{"formula": "In4GaAs5", "sg": "I-4", "case": "on the lattice of In4GaP5", "xc": "GGA-PBEsol", "modulus of rigidity (Hill average) [GPa]": 28.55, "Young's modulus (Voigt–Reuss–Hill average) [GPa]": 77.72, "elastic stiffness constant C11 [GPa]": 124.4, "elastic stiffness constant C12 [GPa]": 73.57, "elastic stiffness constant C13 [GPa]": 81.83}